First-principles data

* tetragonal CNTi₂ (space group I4₁/amd, no. 141), F at a vacancy trap on the Ti sublattice, F surrounded by 5 Ti and 1 C, with matrix C pushed off the regular sites: r²SCAN shortest F-Ti interatomic distance 2.24 Å, shortest F-C interatomic distance 2.90 Å, off-centre distance of fluorine from the closest ideal carbon site (vacated) 0.04 Å, F displacement from the center of the nearest Ti vacancy 2.2 Å